Task: estimate the r2SCAN with HSE06 band edges result for a Cl interstitial in zircon-type HfSiO4.
Answer: spectral width of the emission at T = 300 K (e⁻ capture, initial q = 0) 0.84 eV

Task: estimate the r2SCAN with HSE06 band edges result for antisite N on the O sublattice in hexagonal NaPO3NH3 (space group P6_3).
Answer: spectral width of the emission at T = 300 K (e⁻ capture, initial q = 0) 0.98 eV